Simulation summary

missing O atom near the interface of amorphous SiO2 with amorphous InGaZnO4, atomistic model 2, 4.4 Å deep in the a-InGaZnO4 layer measured from interface 2, bonded to 1 Ga, 1 In and 1 Zn by HSE06 (remark: one site in one model; a metastable level; the glass itself may hold the carrier; a nearby site is lower; a lower state of another sort isn't counted; this method missed its lab check; includes rebonding) → unrelaxed trap level (+1 → 0, initial-state geometry) above the valence band top of amorphous InGaZnO4 3.22 eV, reorganization energy in the final charge state, q = +1 → 0 0.90 eV, unrelaxed trap level (0 → +1, initial-state geometry) above the valence band top of amorphous InGaZnO4 0.86 eV, reorganization energy in the final charge state, q = 0 → +1 1.46 eV, configuration coordinate displacement ΔQ for the +1/0 transition 9.5 amu^½ Å